uncovered Ru(0001) compared with a SiOCH surrogate, methylated amorphous SiO₂ carrying 2.8 Si-bound CH₃ and 1.4 OH per nm², initial uptake of (2,4-dimethylpentadienyl)(ethylcyclopentadienyl)ruthenium after the inhibitor (dimethylamino)trimethylsilane (100 Pa; a layer with a one-molecule gap in each cell wherever it stays, which leaves SiOCH with none), gas-phase precursor at a pressure of 10 Pa by transition-state theory on rev-vdW-DF2//r2SCAN+rVV10 (no better than guessing on published processes) (remark: this method missed its lab check on sticking probabilities; first steps on ideal surfaces, not a film's selectivity; one patch of a glass that a learned potential made; the slab may have a lower form; this approach missed its lab check on selectivity; uptake on Ru(0001) may be too high; uptake on SiOCH may be too low) => log10 uptake rate on Ru(0001) minus log10 uptake rate on SiOCH at 250 °C 10.9, log10 uptake rate on Ru(0001) minus log10 uptake rate on SiOCH at 350 °C 9.7